DFT results

Within r2SCAN, the (102) surface of Zn4TeSe3 in I-42m is found to have a surface energy of 0.38 J/m2. CuGd₂KSe₄ in #63 was studied in HSE06, where its calculated band gap equals 1.71 eV. WTa₃B₄ in #38 was studied in r2SCAN, where its width of the hyperbolic range of photon energy equals 0.00 eV, its chroma C* equals 8, its lightness L* equals 78.8, its redness a* equals -1, its yellowness b* equals 8 and its least plasma energy over polarisations equals 4.80 eV. Within phonons alone in PBEsol, at 300 K, GaCu₂La₂ in #71 is found to have a mean free path of electrons at 300 K of 1.2 nm.